Simulation summary

| compound | symmetry | theory | surface energy per unit area [J m-2] |
|---|---|---|---|
| P₄S₅(011) slab | P2₁/m, monoclinic | r2SCAN+rVV10 | 0.16 |
| DySiO(011̄2) slab | R3̄m, rhombohedral | r2SCAN | 1.17 |